DFT results

DFT (PBE) predicts that GaIn2PSb2 (Imm2) (+3.6% [100]/[001] shear strain) has a strain energy of 3.943 meV per atom and a stress in shear of 1.146 GPa.
DFT (r2SCAN) predicts that Zn5C2Te (P-62m) (-3% (0001) biaxial strain) has a strain energy of 19.00 meV per atom and a mean biaxial stress (tension positive) of -5.806 GPa.
MACE-MPA-0 (machine-learned potential) predicts that orthorhombic BaI2 (+3% (001) biaxial strain) has a strain energy of 6.319 meV per atom and a mean biaxial stress (tension positive) of 0.703 GPa.
PET-OMAD-S (machine-learned potential) predicts that Pt5W2Ta3 (P4/mmm) (biaxially strained by -2.25% in the (001) plane, cell otherwise fixed) has a strain energy of 34.64 meV per atom and a mean biaxial stress (tension positive) of -16.34 GPa.
rev-vdW-DF2 gives Ge3Cl8 (P21/c) (ε = +1.6% along [010], all other strain components zero) a strain energy of 0.677 meV per atom and a uniaxial stress (tension positive) of 0.549 GPa.
SevenNet-l3i5 (machine-learned potential) gives GaNi3Mg2 (R-3m) (+3% uniaxial strain parallel to [1-100]) a strain energy of 4.450 meV per atom and a uniaxial stress (tension positive) of 3.404 GPa.
PET-OMat-S (machine-learned potential) gives Ti2Te3 (P-31c) (+1.6% uniaxial strain along [0001], other dimensions held) a strain energy of 1.320 meV per atom and a uniaxial stress (tension positive) of 1.081 GPa.
PET-OMAD-S+D3(BJ) (machine-learned potential) predicts that a sheet of MgCdCl4 (+2% uniaxial strain in its plane, at right angles to a shortest lattice vector) has a strain energy of 1.582 meV per atom and a uniaxial stress as force per unit width (positive for tension) of 0.637 N/m.
PET-OMat-S (machine-learned potential) gives 15R-ZnS (+3.38% [1-100]/[0001] shear strain) a strain energy of 2.199 meV per atom and a stress in shear of 1.016 GPa.
PET-MAD-S 1.6 (machine-learned potential) predicts that NbTaC2 (P-6) (biaxially strained by +2.4% in the (0001) plane, cell otherwise fixed) has a strain energy of 25.73 meV per atom and a mean biaxial stress (tension positive) of 13.56 GPa.
SevenNet-l3i5 (machine-learned potential) predicts that FeCo (Cmmm) (+2.25% uniaxial strain parallel to [001]) (remark: doubtful: it relaxed to a cell whose proportions differ from the given one's by over 8%) has a strain energy of 1.785 meV per atom and a uniaxial stress (tension positive) of 3.010 GPa.
GFN1-xTB (tight binding) gives AlInP2 (P3m1) (+1% (11-20) biaxial strain) a strain energy of 1.854 meV per atom and a mean biaxial stress (tension positive) of 1.250 GPa.